Computed values

At the PBE+D3(BJ) level, ordered MoSe<sub>1.5</sub>Te<sub>0.5</sub> [P3m1, no. 156] ((0001) in-plane biaxial strain of -3%, no out-of-plane cell relaxation) shows an E(ε) − E(0) of 26.96 meV atom⁻¹ and an average in-plane stress (tensile positive) of -7.231 GPa.
According to revPBE+D3(BJ), In<sub>4</sub>PAs<sub>2</sub>Sb [Cm, no. 8] (biaxial ε<sub>∥</sub> = -2.25%, (001) plane) has an E(ε) − E(0) of 7.765 meV atom⁻¹ and an average in-plane stress (tensile positive) of -1.966 GPa.
At the SevenNet-0 (machine-learned potential) level, Ta<sub>2</sub>WRu<sub>9</sub> [P4/mmm, no. 123] (biaxial ε<sub>∥</sub> = -0.5%, (001) plane) shows an E(ε) − E(0) of 0.344 meV atom⁻¹ and an average in-plane stress (tensile positive) of -0.733 GPa.
According to PET-OMAD-S (machine-learned potential), SnWO5 [Pmn21] (+2.4% uniaxial strain along [001], other dimensions held) has an E(ε) − E(0) of 5.019 meV atom⁻¹ and a σ (uniaxial, tension positive) of 4.580 GPa.
According to DFT-PBEsol, ordered Si<sub>0.5</sub>Ge<sub>0.5</sub> [Pm, no. 6] (-2% strain applied along the [001] axis) has an E(ε) − E(0) of 3.846 meV atom⁻¹ and a σ (uniaxial, tension positive) of -2.822 GPa.
According to PBEsol0, WMoSe2Te2 [P-6m2] (+2.4% biaxial strain in the (0001) plane, other dimensions held) (remark: doubtful: it includes the strain energy of another functional's geometry) has an E(ε) − E(0) of 23.16 meV atom⁻¹.
At the DFT-PBE level, a sheet of MoSe2 (+0.5% uniaxial strain in its plane, at right angles to a shortest lattice vector) shows an E(ε) − E(0) of 0.253 meV atom⁻¹ and a uniaxial stress (tension positive) of 0.501 N/m.
At the GFN1-xTB (tight binding) level, ZrGeSi4N8 [R3m] (+2% biaxial strain in the (11-20) plane, other dimensions held) shows an E(ε) − E(0) of 11.92 meV atom⁻¹ and an average in-plane stress (tensile positive) of 9.400 GPa.